When decohesion between adjacent (111) planes in Al$_3$Sc (Pm-3m) (L12 structure) is calculated with r2SCAN meta-GGA (remark: this method missed its lab check; leaves out plastic flow and lattice trapping), the Griffith fracture toughness K_Ic is 0.74 MPa m^0.5. We ran harmonic transition-state theory on r2SCAN+rVV10//rev-vdW-DF2 on the dissociation of adsorbed CH$_3$CH(CH$_3$)NH into adsorbed CH$_3$CH(CH$_3$)N and H on the Al/Ni-terminated NiAl(110) surface (remark: the same calculation in rev-vdW-DF2 missed its lab check on barriers) and found that its log10 of the forward rate coefficient in s⁻¹ at 200 °C is 5.8, its log10 of the forward rate coefficient in s⁻¹ at 300 °C is 7.1, its log10 of the forward rate coefficient in s⁻¹ at 400 °C is 8.0 and its log10 k$_b$ (s⁻¹ per site, unit coverages) at 300 °C is 3.2.